Task: estimate the r2SCAN+rVV10 with HSE06 band edges result for a Li substitutional on Zn in SnZn₂Se₄ (space group #82) (site 2a: 0 0 0).
Answer: (0/1-) charge transition level above the VBM 0.07 eV and (0/1-) charge transition level below the CBM 1.70 eV